DFT results

[r2SCAN with spin–orbit coupling] rhombic S: SOC-induced valence-band spin splitting = 0.00 meV, linear-in-k valence-band spin-splitting parameter = 0.00 eV Å, spin splitting of the conduction band = 0.00 meV, k-linear conduction-band spin-splitting coefficient = 0.00 eV Å
[r2SCAN with spin–orbit coupling] C26H22N4O2 (P-1): SOC-induced valence-band spin splitting = 0.00 meV, linear-in-k valence-band spin-splitting parameter = 0.00 eV Å, spin splitting of the conduction band = 0.00 meV, k-linear conduction-band spin-splitting coefficient = 0.00 eV Å
[r2SCAN with spin–orbit coupling] C17H16N2O4S (P-1): SOC-induced valence-band spin splitting = 0.00 meV, linear-in-k valence-band spin-splitting parameter = 0.00 eV Å, spin splitting of the conduction band = 0.00 meV, k-linear conduction-band spin-splitting coefficient = 0.00 eV Å
[r2SCAN with spin–orbit coupling] SrAl2TiO6 (C2/c): SOC-induced valence-band spin splitting = 0.00 meV, linear-in-k valence-band spin-splitting parameter = 0.00 eV Å, spin splitting of the conduction band = 0.00 meV, k-linear conduction-band spin-splitting coefficient = 0.00 eV Å
[r2SCAN with spin–orbit coupling] CdP2O6 (C2/c): SOC-induced valence-band spin splitting = 0.00 meV, linear-in-k valence-band spin-splitting parameter = 0.00 eV Å, spin splitting of the conduction band = 0.00 meV, k-linear conduction-band spin-splitting coefficient = 0.00 eV Å
[r2SCAN with spin–orbit coupling] Cs2CaMgP2 (P-4m2): SOC-induced valence-band spin splitting = 2 meV, spin splitting of the conduction band = 0.00 meV
[r2SCAN with spin–orbit coupling] PdMo(NH3)4O4 (I4_1/amd): SOC-induced valence-band spin splitting = 0.00 meV, linear-in-k valence-band spin-splitting parameter = 0.00 eV Å, spin splitting of the conduction band = 0.00 meV, k-linear conduction-band spin-splitting coefficient = 0.00 eV Å
[r2SCAN with spin–orbit coupling] HgTiMoO6 (P3): SOC-induced valence-band spin splitting = 0.00 meV, spin splitting of the conduction band = 39 meV
[r2SCAN with spin–orbit coupling] Rb2PtHgH6 (P-3m1): SOC-induced valence-band spin splitting = 0.00 meV, linear-in-k valence-band spin-splitting parameter = 0.00 eV Å, spin splitting of the conduction band = 0.00 meV, k-linear conduction-band spin-splitting coefficient = 0.00 eV Å
[r2SCAN with spin–orbit coupling] Hg2C2S3I4 (P21/c): SOC-induced valence-band spin splitting = 0.00 meV, linear-in-k valence-band spin-splitting parameter = 0.00 eV Å, spin splitting of the conduction band = 0.00 meV, k-linear conduction-band spin-splitting coefficient = 0.00 eV Å
[r2SCAN with spin–orbit coupling] C19H15NO4 (P-1): SOC-induced valence-band spin splitting = 0.00 meV, linear-in-k valence-band spin-splitting parameter = 0.00 eV Å, spin splitting of the conduction band = 0.00 meV, k-linear conduction-band spin-splitting coefficient = 0.00 eV Å
[r2SCAN with spin–orbit coupling] Hf(O2)(SO4) (Pnma): SOC-induced valence-band spin splitting = 0.00 meV, linear-in-k valence-band spin-splitting parameter = 0.00 eV Å, spin splitting of the conduction band = 0.00 meV, k-linear conduction-band spin-splitting coefficient = 0.00 eV Å